Computed values

When MoO2Cl2 adsorbed on Mo(110) precovered with 10.7 NH per nm² (1.12 nm² cell) is calculated with rev-vdW-DF2 (remark: the layer rearranges into a higher form than its reference, and a lower one may exist), the minimum Mo(ads)-Mo(surf) bond distance is 2.62 angstrom, the nearest-neighbour O_ads–Mo_surf distance is 2.08 angstrom, the longest Mo-Cl bond length in the adsorbate is 2.42 angstrom and the longest Mo-O bond length in the adsorbate is 2.11 angstrom.